DFT results

r²SCAN-D4//ωB97X-D3(BJ) predicts that gaseous SOCl (name: chlorooxosulfur) (remark: not checked against measurements) has a vertical ionization energy of 9.72 eV, an adiabatic ionization energy of 9.61 eV and a vertical electron affinity of 1.26 eV.
r²SCAN-D4//ωB97X-D3(BJ) gives gaseous TeOCl (name: chlorooxotellurium) (remark: not checked against measurements) a vertical ionization energy of 9.18 eV, an adiabatic ionization energy of 9.18 eV and a vertical electron affinity of 1.77 eV.
B2GP-PLYP-D3(BJ)//ωB97X-D3(BJ) predicts that gaseous Ta(SH)5 (name: pentakis(sulfanyl)tantalum) (remark: not checked against measurements) has a vertical ionization energy of 9.33 eV, an adiabatic ionization energy of 8.37 eV, a vertical electron affinity of 2.01 eV, an adiabatic electron affinity of 2.44 eV and an anion vertical detachment energy of 2.74 eV.
B2GP-PLYP-D3(BJ)//ωB97X-D3(BJ) gives gaseous Co(CO)2(NO)(PH3) (name: dicarbonyl(nitrosyl)(phosphine)cobalt) (remark: not checked against measurements) a vertical ionization energy of 7.93 eV, an adiabatic ionization energy of 7.21 eV, an adiabatic electron affinity of 0.77 eV and an anion vertical detachment energy of 1.39 eV.